DFT results

We ran r2SCAN+rVV10 on Rb2AgAuBr6 (space group C2/m, no. 12) and found that its effective mass of electrons is 0.35 mₑ.
When AuSbTe (space group Pc, no. 7) is calculated with r2SCAN+D4, the net spin moment is 0.00 Bohr magnetons per atom.
We ran r2SCAN on PdCu2Cd (space group P4/mmm, no. 123) and found that its ρ_calc is 10.05 g/cc, its cohesive energy is 3.39 eV/atom and its N(EF) is 0.228 per eV per atom.
We ran a learned potential, on a structure that the potential relaxed and DFT didn't on KYRh4O8 (space group P-1, no. 2) and found that its volume of the MLFF-optimized structure without DFT optimization is 13.00 Å³/atom, its energy of formation ΔEf from a machine-learned interatomic potential at the geometry optimized with that potential rather than DFT is -1.530 eV/atom and its MLP-predicted formation energy with respect to competing phases for a structure relaxed by the MLP only, without DFT is 46 meV per atom.
We ran GW (G₀W₀@r2SCAN) on RbSeO2F (space group P31, no. 144) and found that its calculated bandgap is 6.32 eV.
We ran HSE06 on BeCN2 (space group Cc, no. 9) and found that its calculated bandgap is 3.37 eV.
When Ba2CaLaSb3 (space group P213) is calculated with r2SCAN+rVV10, the net spin moment is 0.00 Bohr magnetons per atom.
When TlPb2Ta3O10 (space group P4/mmm, no. 123) is calculated with a calculation of effective masses (r2SCAN on HSE06's structure, without spin-orbit coupling), the average hole effective mass is 0.74 mₑ, the electron DOS mass is 0.89 mₑ, the electron effective mass in the lightest direction is 0.30 mₑ, the energy separation to the next conduction band at the CBM is 0.16 eV, the valence-band DOS effective mass is 1.37 mₑ and the smallest principal effective mass of holes is 0.51 mₑ.
We ran PBE on BaGaPbH (space group P3m1) and found that its net spin moment is 0.00 Bohr magnetons per atom.
When SrIr2Si2 (space group I4/mmm, no. 139) is calculated with r2SCAN, the volume per atom is 17.8 Å³/atom.
We ran r2SCAN on CaAgZn (space group Pnma, no. 62) and found that its solar-weighted absorptance of a planar surface is 27 %, its localised surface plasmon Q factor (−ε1/ε2) for 350 nm light is 1.19, its optical reflectance for 350 nm light is 58 %, its visible light transmission (VLT) at 10 nm film thickness is 31 % and its polarised reflectance contrast ΔR at 350 nm is 22 points.
We ran rev-vdW-DF2 on Hf2ClF7 (space group Pm, no. 6) and found that its ΔEf is -3.56 eV/atom.
We ran HSE06 on Ca5Si2N6 (space group C2/m, no. 12) and found that its calculated smallest direct gap is 3.79 eV.
We ran PBEsol on SrIn6Al (space group Fm-3m, no. 225) (wavelength: 532, thickness: 10) and found that its chroma C* is 1, its solar-weighted absorptance of a planar surface is 13 %, its visible light transmission (VLT) at 10 nm film thickness is 19 %, its spectral width of the hyperbolic region is 0.00 eV and its polarised reflectance contrast ΔR at 532 nm is 0 points.
When sodium technetate(VII) (NaTcO4) (space group I-42m, no. 121) is calculated with r2SCAN, of the electrons alone, at long wavelengths, the index of refraction (n) is 1.709 and the birefringence δ is 0.052.
When TlSbSe2 (space group R-3m, no. 166) is calculated with r2SCAN+rVV10, the net spin moment is 0.00 Bohr magnetons per atom.
When triclinic disilver dimolybdate is calculated with r2SCAN, the ΔEf is -1.60 eV/atom.
When BS (space group C2/m) is calculated with r2SCAN+rVV10, the volume per atom is 14.3 Å³/atom.
When K2ZnTe2 (space group Ibam, no. 72) (temperature: 300) is calculated with Boltzmann equation in r2SCAN, the r2SCAN BTE lattice thermal conductivity at 300 K, averaged over x, y and z is 0.96 W/m-K, the κ_lat along the lowest-conductivity axis (T = 300 K, BTE, r²SCAN) is 0.67 W/m-K, the max-to-min anisotropy ratio of the phonon thermal conductivity at 300 K from r²SCAN BTE calculations is 2.09, the mean fractional phonon linewidth ⟨Γ/ω⟩ at T = 300 K from r²SCAN is 3.5 % and the wave-like tunneling fraction of the lattice thermal conductivity at 300 K calculated with r2SCAN is 9 %.
We ran r2SCAN on TaTc3 (space group Fm-3m, no. 225) and found that its ρ_calc is 13.00 g/cc and its N(EF) is 1.186 per eV per atom.
When NaBiP2Se6 (space group Pc, no. 7) is calculated with r2SCAN, the volume per atom is 25.8 Å³/atom.
We ran r2SCAN+rVV10 on Pb2Cu2Te3 (space group Pnma, no. 62) and found that its calculated bandgap is 0.73 eV.
When Pb2BiNbO6 (space group R3, no. 146) is calculated with HSE06, the εs is 30.0.
We ran r2SCAN on ScTiTaO6 (space group Pc, no. 7) and found that its volume per atom is 11.2 Å³/atom.
We ran r2SCAN+rVV10 on stannic sulfide (SnS2) (space group Ibam, no. 72) and found that its net spin moment is 0.00 Bohr magnetons per atom.
When zircon-type scandium orthovanadate (space group I41/amd, no. 141) is calculated with r2SCAN, the optical dielectric constant is 4.66, the frequency of the lowest-lying optical mode is 104 cm^-1, the max. Gamma-point phonon frequency (incl. LO/TO splitting) is 975 cm^-1 and the negative-permittivity bandwidth in the 770–1250 cm⁻¹ range is 150 cm^-1.
When LaAgAuTl (space group F-43m, no. 216) is calculated with PBE, the ρ_calc is 10.99 g/cc, the formation energy with respect to competing phases is 31 meV per atom, the cohesive energy is 3.39 eV/atom and the N(EF) is 0.47 per eV per atom.
We ran r2SCAN, from the optical spectrum on Li2Pt3B (space group P4332) and found that its free-carrier plasma frequency ωp is 3.10 eV.
We ran a learned potential, on a structure that the potential relaxed and DFT didn't on LiTiCuP2 (space group P3m1, no. 156) and found that its volume of the MLFF-optimized structure without DFT optimization is 14.46 Å³/atom, its energy of formation ΔEf from a machine-learned interatomic potential at the geometry optimized with that potential rather than DFT is -0.679 eV/atom and its MLP-predicted formation energy with respect to competing phases for a structure relaxed by the MLP only, without DFT is 82 meV per atom.
We ran r2SCAN+rVV10 on Rb2WCl6 (space group I4/mmm, no. 139) and found that its maximum local magnetic moment is 1.16 μ_B and its magnetization is 0.00 T.
When Na2(N3)Cl (space group R-3m, no. 166) is calculated with HSE06, the calculated bandgap is 5.70 eV.
We ran HSE06 with spin-orbit coupling where it matters on 2H-MoSeS (space group P63mc) and found that its effective mass of electrons is 0.71 mₑ.